Simulation summary

crystal & symmetry & method & principal EFG component V$_{zz}$ at the Ag site [×10²¹ V/m²] & Ag-site field-gradient asymmetry parameter & principal EFG component V$_{zz}$ at the Pb site [×10²¹ V/m²] & Pb-site field-gradient asymmetry parameter & principal EFG component V$_{zz}$ at the Br site [×10²¹ V/m²] & Br-site field-gradient asymmetry parameter \\
\hline
AgPbBrCl$_2$ & P2$_1$/m, #11 & r2SCAN+rVV10 & -6.68 & 0.73 & 5.01 & 0.90 & -13.1 & 0.34 \\